Simulation summary

Crystal  Symmetry  Theory  Debye temperature from elastic constants [K]
Al1 In5 P4 Sb2  #8  MACE-MPA-0 (machine-learned potential)  249.2